Computed values

HSE06 (relaxed in HSE06) + transition-state theory with r2SCAN prefactors predicts that the O₂ interstitial in amorphous Ga-Zn oxide with a cation ratio of Ga:Zn = 1:1 (mean across sites adjacent to voids) (remark: a learned potential made the glass; not checked against measurements; it may sooner change its charge at most sites; a lower hop is often missed; one hop doesn't show how mobile it is) has a log10 of the lowest-energy-barrier O₂ hop rate per second at 100 °C (charge 0) of -5.1, a log10 of the lowest-energy-barrier O₂ hop rate per second at 250 °C (charge 0) of -0.2 and a log10 of the lowest-energy-barrier O₂ hop rate per second at 400 °C (charge 0) of 2.6. HISS + transition-state theory with r2SCAN prefactors predicts that interstitial O in amorphous InGaZnO₄ (cooling rate of 270 × 10¹² K/s) (mean across sites) (remark: a learned potential made the glass; not checked against measurements; it may sooner change its charge at some sites; a lower hop is often missed) has a log10 ν for the lowest-barrier move of the extra oxide ion, ν in s⁻¹, q = -2, at 100 °C of 0.7, a log10 ν for the lowest-barrier move of the extra oxide ion, ν in s⁻¹, q = -2, at 250 °C of 4.2 and a log10 ν for the lowest-barrier move of the extra oxide ion, ν in s⁻¹, q = -2, at 400 °C of 6.1. HISS + transition-state theory with r2SCAN prefactors predicts that an O vacancy binding two H atoms in amorphous In-Ga-Zn-O (In:Ga:Zn = 4:2:3) (mean across sites) (remark: a learned potential made the glass; not checked against measurements; in r2SCAN it would probably ionise first at some sites; leaves out hops that are too fast for the theory, which lowers the mean) has a log₁₀ Γ (Γ in s⁻¹), minimum-barrier H hop between metal sites, charge 0, T = 400 °C of 6.9. HSE06 (relaxed in HSE06) + transition-state theory with r2SCAN prefactors gives the N₂ interstitial in amorphous In-Zn oxide with a cation ratio of In:Zn = 1:1 (mean across sites adjacent to voids) (remark: a learned potential made the glass; not checked against measurements; a lower hop is often missed; one hop doesn't show how mobile it is) a log10 of the lowest-energy-barrier N₂ hop rate per second at 100 °C (charge 0) of -8.6, a log10 of the lowest-energy-barrier N₂ hop rate per second at 250 °C (charge 0) of -2.4 and a log10 of the lowest-energy-barrier N₂ hop rate per second at 400 °C (charge 0) of 1.0.